We ran r2SCAN+rVV10 on the reaction O-SiH(NMe2)2* + H2O + H2O → O-SiH(NMe2)(OH)* + HNMe2 + H2O (co-reactant's ligand exchange; following O-H* + SiH(NMe2)3 → O-SiH(NMe2)2* + HNMe2; the grafted Si is bonded to one O of the surface) on hydroxylated α-cristobalite SiO2(101) with 4.9 single silanols per nm² (1.63 nm² supercell) (remark: not checked against measurements) and found that its co-adsorption energy of both molecules before reaction (negative if bound) is -1.37 eV, its reaction energy (from the separated reactants to the separated products) is -0.17 eV, its reaction energy (from the separated reactants to the separated products, at the best site found) is -0.52 eV, its reaction energy (from the separated reactants to the adsorbed products, before desorption) is -1.18 eV and its desorption energy of both gaseous products is 1.01 eV.
When the etch step (*Si)2(*SiH)Si(OH) + HF(g) + H2O(g) → (*Si)2(*SiH)SiF + H2O(g) + H2O(g) (HF replacing OH, with H2O as the proton's relay) on Si(100)-(2×1) with one OH and one H on each dimer, all OH on the same side of the dimer row (1.18 nm² supercell) is calculated with r2SCAN+rVV10 (remark: not checked against measurements), the co-adsorption energy of both molecules before reaction (negative if bound) is -1.49 eV, the reaction energy (from the separated reactants to the separated products) is -0.35 eV, the reaction energy (from the separated reactants to the adsorbed products, before desorption) is -1.19 eV and the desorption energy of both gaseous products is 0.84 eV.
We ran rev-vdW-DF2//r2SCAN+rVV10 on the etch step *HfF4 + *O + HF(g) + H2O(g) → *HfF4-F + *O-H + H2O(g) (HF splitting its H-F bond over HfF4 and O, with H2O as the proton's relay) on non-crystalline HfO2 with 6.7 F atoms per square nanometre (site with one Hf atom initially bonded to three O (1.96, 2.03, 2.03 Å) and four F (2.16, 2.18, 2.25, 2.43 Å), 1.19 nm² surface cell) (remark: not checked against measurements; one patch of a glass that a learned potential made; one site of one small amorphous model; the surface is metastable, as it has a lower form) and found that its co-adsorption energy of both molecules before reaction (negative if bound) is -1.73 eV.
We ran RPBE//r2SCAN+rVV10 on the etch step (*Ge)(*GeH)2GeF + HF(g) + HF(g) → (*Ge)(*GeH)GeF2 + *GeH2 + HF(g) (HF breaking the Ge-Ge chain bond, with a second HF as the proton's relay) on Ge(110) with a single hydrogen atom chemisorbed on each first-layer germanium atom (cell area 1.36 nm²) (remark: not checked against measurements) and found that its co-adsorption energy of both molecules before reaction (negative if bound) is -0.45 eV, its reaction energy (from the separated reactants to the separated products) is 1.03 eV, its reaction energy (from the separated reactants to the adsorbed products, before desorption) is 0.83 eV and its desorption energy of the gaseous product is 0.20 eV.